Computed values

Q: What does r2SCAN give for a F-for-O substitution (site 3 of 8) in Hf2TiVO8 (Pm) (1 in 16) (remark: doubtful: it includes the strain energy of another functional's geometry)?
A: The substitutional energy is -0.2 eV.

Q: What does PBE give for a Ta-for-Ru substitution in marcasite-type RuTe2 (1 in 8)?
A: The substitutional energy is 1.4 eV.

Q: What does PBEsol give for a S-for-N substitution (next to 1 Ge and 3 Si) in GeSi2N4 (Imma) (1 in 16)?
A: The substitutional energy is 3.5 eV.

Q: What does PBEsol give for a Ni-for-Fe substitution (3-fold site) in ScBiFe2O6 (R3) (1 in 8) (remark: doubtful: it includes the strain energy of another functional's geometry)?
A: The substitutional energy is 1.7 eV.

Task: estimate the r2SCAN+rVV10 result for Sb substituting for Te (site 2 of 4) in PbSn4SeTe4 (Fmm2) (1 in 12) (remark: doubtful: it includes the strain energy of another functional's geometry).
Answer: substitutional energy 1.1 eV

Q: What does PET-OMat-S (machine-learned potential) give for a Ge-for-Al substitution (site 2 of 4) in GaAl2N3 (Cm) (1 in 8)?
A: The substitutional energy is 3.7 eV.

Task: estimate the PBE result for a Ga-for-Al substitution (next to 4 P) in Al3P2As (P3m1) (1 in 12) (remark: doubtful: it includes the strain energy of another functional's geometry).
Answer: substitutional energy 0.5 eV

Task: estimate the PBE+D3 result for a Ge-for-Ga substitution in In3GaP2As2 (P-4m2) (1 in 4) (remark: doubtful: it includes the strain energy of another functional's geometry).
Answer: substitutional energy 1.0 eV

Q: What does MS2 give for a B-for-C substitution (site 4 of 4) in SnSi5C6 (R3) (1 in 12) (remark: doubtful: it includes the strain energy of another functional's geometry)?
A: The substitutional energy is 1.6 eV.

Task: estimate the PBE result for a Sc-for-Y substitution in A-type Y2O3 (P-3m1) (1 in 18).
Answer: substitutional energy 0.3 eV

Task: estimate the PBE result for a Ti-for-Sc substitution in MgCu2-type ScNi2 (1 in 8).
Answer: substitutional energy 0.6 eV

Q: What does PET-OMat-S (machine-learned potential) give for a Mg-for-Ga substitution (next to 1 As and 3 Sb) in Ga2AlAs2Sb (P3m1) (1 in 8)?
A: The substitutional energy is 0.4 eV.

Task: estimate the MACE-MPA-0+D3(BJ) (machine-learned potential) result for a C-for-N substitution (next to 3 Al and 1 In) in ordered In0.5Al0.5N (P3m1) (1 in 18).
Answer: substitutional energy 3.1 eV

Q: What does PBEsol give for a Sn-for-Ga substitution (site 2 of 3) in ordered In0.5Ga0.5N (Cm) (1 in 9)?
A: The substitutional energy is 1.5 eV.

Task: estimate the PBEsol+D3(BJ) result for Zn substituting for Ga (site 2 of 4) in InGa4Sb5 (Cm) (1 in 12) (remark: doubtful: it includes the strain energy of another functional's geometry).
Answer: substitutional energy 0.6 eV

Task: estimate the PET-OMat-S+D3(BJ) (machine-learned potential) result for a Nb-for-W substitution (site 4 of 4) in ordered WS1.25Te0.75 (P3m1) (1 in 12).
Answer: substitutional energy -1.2 eV

Task: estimate the MS2 result for Ge substituting for Ga (site 1 of 2) in Ga2InP3 (P3m1) (1 in 8) (remark: doubtful: it includes the strain energy of another functional's geometry).
Answer: substitutional energy 1.5 eV

Task: estimate the PBE result for Cd substituting for Ga in In2AlGaAsSb3 (Amm2) (1 in 4) (remark: doubtful: it includes the strain energy of another functional's geometry).
Answer: substitutional energy 0.3 eV

Q: What does RPBE give for In substituting for Sn in half-Heusler HfNiSn (F-43m) (1 in 8) (remark: doubtful: it includes the strain energy of another functional's geometry)?
A: The substitutional energy is 1.1 eV.

Q: What does PBE give for a Si-for-N substitution (site 4 of 4) in Hf3Zr3N4O6 (Cm) (1 in 8)?
A: The substitutional energy is 6.0 eV.

Task: estimate the MACE-MPA-0+D3(BJ) (machine-learned potential) result for Zn substituting for Ga in In3GaO6 (R3) (1 in 4).
Answer: substitutional energy 2.0 eV

Task: estimate the PBEsol result for a Si-for-Ga substitution in zinc-blende GaSb (1 in 16) (remark: doubtful).
Answer: substitutional energy 0.9 eV

Task: estimate the PET-OMAD-S (machine-learned potential) result for a Zr-for-Nb substitution in ordered Ta0.5Nb0.5N (Pmma) (1 in 8).
Answer: substitutional energy -1.2 eV

Q: What does r2SCAN give for a Fe-for-Co substitution in stannite Cu2CoSnS4 (1 in 4)?
A: The substitutional energy is 0.0 eV.